Simulation summary

Within LAK on r2SCAN geometries, an O atom (bonded to 1 In, 1 Ga and 2 Zn; 2.80 Å from the defect) at an O vacancy (charge 0; the missing O was bonded to 2 Ga and 1 Zn; nearest metals Zn at 1.6 Å, Ga at 1.8 Å, Ga at 1.8 Å, Zn at 3.2 Å and In at 3.4 Å) in amorphous InGaZnO4 (cooled at 270 K/ps) (remark: such values missed their lab check; a learned potential made the glass) is found to have a ¹⁷O C_Q of 2.34 MHz.